Computed values

Calculations on the recoil ejection of Cl from the surface of Si(100)-(2×1), with one OH and one H on each dimer, and every OH on the same side of the row, then modified (OH replaced by Cl: 0.8 per nm²) (kick along the outward normal to the Cl atom, which has 1 Cl-Si bond to the surface and lies 0.14 Å below the highest atom, 1.18 nm² cell at 0 K) with PBEsol on r²SCAN geometries (remark: the same calculation in r2SCAN missed its lab check on differences between elements' cohesive energies) yield an E$_{removal}$ (neutral Cl to infinite separation, unrelaxed) of 4.42 eV.